Computed values

AM05 predicts that AlO₆TaTi (1 0 0) in P4₂nm, No. 102 (slab thickness = 9.2 Å) has an ionization potential of 7.56 eV.